Simulation summary

CoCu₄Sn (space group F-43m) / HSE (remark: not the ground state; doubtful) / largest spin moment on one atom: 2.029 μB